* Ba$_{4}$Mg$_{2}$P$_{3}$Cl$_{3}$ (#12): DFT-PBEsol average distance from Ba to its 9 nearest neighbors 3.411 Å